With r2SCAN, we obtain for an O atom (bonded to 1 In, 1 Ga and 2 Zn; to 1 In, 1 Ga and 1 Zn without the defect; 3.77 Å from the defect) at interstitial H (charge -1; as a hydroxyl; nearest metals Zn at 2.5 Å, Zn at 2.6 Å, Zn at 2.6 Å, Zn at 2.6 Å and In at 2.7 Å) in amorphous In-Ga-Zn oxide (In:Ga:Zn = 1:1:2) (remark: not checked against measurements; a learned potential made the glass; it may ionize in a larger cell; metals trap two of the electrons, and in HSE06 such forms are almost never as stable as charge +1; includes a lasting rearrangement of the glass; without the cell's charged background, about 0.2 eV higher per unit of positive charge; with the core hole its sign may differ) an initial-state O 1s core-level binding energy shift relative to the O average in the defect-free film of 0.01 eV and an initial-state O 1s core-level binding energy shift relative to the same atom in the defect-free structure of 0.23 eV.
Calculations on an O atom (bonded to 3 In and 1 Ga; 3.79 Å from the defect) at an O vacancy with one H 3.1 Å away (charge -1; as H on metal; the missing O was bonded to 4 In; the metals nearest to the vacant site are In at 1.7 Å, In at 1.9 Å, In at 2.2 Å, In at 3.1 Å and In at 3.7 Å) in amorphous In-Ga-Zn oxide (In:Ga:Zn = 10:1:1) with r2SCAN (remark: not checked against measurements; a learned potential made the glass; it may ionize in a larger cell; metals trap two of the electrons, and in HSE06 such forms are almost never as stable as charge +1; without the cell's charged background, about 0.2 eV higher per unit of positive charge; with the core hole its sign may differ) yield an initial-state O 1s core-level binding energy shift relative to the O average in the defect-free film of 0.02 eV and an initial-state O 1s core-level binding energy shift relative to the same atom in the defect-free structure of -0.15 eV.
With r2SCAN, we obtain for an O atom (bonded to 2 In and 2 Zn; 3.14 Å from the defect) at an O vacancy holding one H (charge +1; as H on metal; the missing O was bonded to 4 In; nearest metals In at 1.9 Å, In at 2.1 Å, In at 2.4 Å, In at 2.6 Å and In at 3.3 Å) in amorphous indium-zinc oxide (2:1 In:Zn) (remark: not checked against measurements; a learned potential made the glass; without the cell's charged background, about 0.2 eV higher per unit of positive charge; with the core hole its sign may differ) an initial-state O 1s core-level binding energy shift relative to the O average in the defect-free film of -0.32 eV and an initial-state O 1s core-level binding energy shift relative to the same atom in the defect-free structure of 0.05 eV.
Calculations on an O atom (bonded to 3 Ga; 3.07 Å from the defect) at an O vacancy with one H 3.9 Å away (charge -1; as H on metal; the missing O was bonded to 2 Ga and 2 Zn; the metals nearest to the vacant site are Ga at 1.4 Å, Ga at 1.7 Å, Ga at 2.1 Å, Ga at 3.0 Å and Ga at 3.6 Å) in amorphous Ga-Zn oxide (Ga:Zn = 5:1) with r2SCAN (remark: not checked against measurements; a learned potential made the glass; metals trap two of the electrons; without the cell's charged background, about 0.2 eV higher per unit of positive charge; with the core hole its sign may differ) yield an initial-state O 1s core-level binding energy shift relative to the O average in the defect-free film of -0.35 eV and an initial-state O 1s core-level binding energy shift relative to the same atom in the defect-free structure of -0.11 eV.
With r2SCAN, we obtain for an O atom (bonded to 2 In and 1 Ga; 2.24 Å from the defect) at an O vacancy holding one H (charge +1; as H on metal; the missing O was bonded to 3 In and 1 Ga; nearest metals In at 2.0 Å, In at 2.1 Å, Ga at 2.1 Å, In at 2.7 Å and Ga at 3.7 Å) in amorphous In-Ga oxide (In:Ga = 3:1) (remark: not checked against measurements; a learned potential made the glass; without the cell's charged background, about 0.2 eV higher per unit of positive charge; with the core hole its sign may differ) an initial-state O 1s core-level binding energy shift relative to the O average in the defect-free film of 0.26 eV and an initial-state O 1s core-level binding energy shift relative to the same atom in the defect-free structure of 0.32 eV.
Calculations on an O atom (bonded to 4 Zn; 3.09 Å from the defect) at an O vacancy holding one H (charge +1; as H on metal; the missing O was bonded to 4 Zn; nearest metals Zn at 1.8 Å, Zn at 1.9 Å, Zn at 2.6 Å, Zn at 2.7 Å and Zn at 3.1 Å) in amorphous gallium-zinc oxide (1:5 Ga:Zn) with r2SCAN (remark: not checked against measurements; a learned potential made the glass; without the cell's charged background, about 0.2 eV higher per unit of positive charge; with the core hole its sign may differ) yield an initial-state O 1s core-level binding energy shift relative to the O average in the defect-free film of 0.36 eV and an initial-state O 1s core-level binding energy shift relative to the same atom in the defect-free structure of -0.18 eV.
Calculations on an O atom (neighbours Zn at 1.92 Å (which has 4 O), In at 2.16 Å (6 O), In at 2.26 Å (5 O), In at 2.28 Å (6 O)) in amorphous indium-zinc oxide (1:1 In:Zn) (non-defective cell, melt-quench realization 7) with r2SCAN (remark: not checked against measurements; a learned potential made the glass) yield an initial-state O 1s core-level binding energy shift relative to the O average in the defect-free film of -0.09 eV.
Calculations on an O atom (bonded to 1 In and 2 Ga; 2.88 Å from the defect) at an O vacancy (charge 0; the missing O was bonded to 2 In and 2 Ga; nearest metals In at 1.7 Å, Ga at 1.7 Å, In at 2.1 Å, Ga at 2.9 Å and Ga at 3.6 Å) in amorphous indium-gallium oxide (2:1 In:Ga) with r2SCAN (remark: not checked against measurements; a learned potential made the glass; includes a lasting rearrangement of the glass; with the core hole its sign may differ) yield an initial-state O 1s core-level binding energy shift relative to the O average in the defect-free film of -0.02 eV and an initial-state O 1s core-level binding energy shift relative to the same atom in the defect-free structure of -0.18 eV.
Calculations on an O atom (bonded to 1 In, 1 Ga and 1 Zn; to 2 In, 1 Ga and 1 Zn without the defect; 3.01 Å from the defect) at an O vacancy holding one H (charge -1; as H on metal; the missing O was bonded to 2 In and 2 Zn; nearest metals Zn at 1.8 Å, Zn at 2.0 Å, In at 2.1 Å, In at 2.6 Å and Zn at 3.8 Å) in InGaZnO4 with an amorphous structure with r2SCAN (remark: not checked against measurements; a learned potential made the glass; it may ionize in a larger cell; metals trap two of the electrons, and in HSE06 such forms are almost never as stable as charge +1; without the cell's charged background, about 0.2 eV higher per unit of positive charge; with the core hole its sign may differ) yield an initial-state O 1s core-level binding energy shift relative to the O average in the defect-free film of -0.28 eV and an initial-state O 1s core-level binding energy shift relative to the same atom in the defect-free structure of -0.29 eV.
With r2SCAN, we obtain for an O atom (bonded to 1 Ga and 3 Zn; 3.61 Å from the defect) at interstitial H (charge -1; as a hydroxyl; nearest metals Zn at 2.4 Å, Ga at 2.6 Å, Zn at 2.6 Å, Ga at 2.6 Å and Zn at 3.0 Å) in amorphous gallium-zinc oxide (1:2 Ga:Zn) (remark: not checked against measurements; a learned potential made the glass; metals trap two of the electrons, and in HSE06 such forms are almost never as stable as charge +1; without the cell's charged background, about 0.2 eV higher per unit of positive charge; with the core hole its sign may differ) an initial-state O 1s core-level binding energy shift relative to the O average in the defect-free film of 0.30 eV and an initial-state O 1s core-level binding energy shift relative to the same atom in the defect-free structure of -0.24 eV.
Calculations on an O atom (bonded to 1 Ga and 3 Zn; 3.89 Å from the defect) at an O vacancy with one H 2.5 Å away (charge -1; as H on metal; the missing O was bonded to 1 Ga and 2 Zn; the metals nearest to the vacant site are Zn at 1.3 Å, Ga at 1.7 Å, Ga at 2.8 Å, Zn at 2.9 Å and Zn at 3.4 Å) in amorphous In-Ga-Zn-O (In:Ga:Zn = 1:3:6) with r2SCAN (remark: not checked against measurements; a learned potential made the glass; metals trap two of the electrons, and in HSE06 such forms are almost never as stable as charge +1; without the cell's charged background, about 0.2 eV higher per unit of positive charge; with the core hole its sign may differ) yield an initial-state O 1s core-level binding energy shift relative to the O average in the defect-free film of -0.35 eV and an initial-state O 1s core-level binding energy shift relative to the same atom in the defect-free structure of -0.46 eV.
Calculations on an O atom (bonded to 1 In and 2 Ga; 3.24 Å from the defect) at an O vacancy (charge 0; the missing O was bonded to 1 In and 2 Ga; nearest metals Ga at 1.5 Å, In at 1.9 Å, Ga at 2.4 Å, In at 3.2 Å and Ga at 3.6 Å) in amorphous indium-gallium oxide (1:2 In:Ga) with r2SCAN (remark: not checked against measurements; a learned potential made the glass; with the core hole its sign may differ) yield an initial-state O 1s core-level binding energy shift relative to the O average in the defect-free film of -0.38 eV and an initial-state O 1s core-level binding energy shift relative to the same atom in the defect-free structure of -0.39 eV.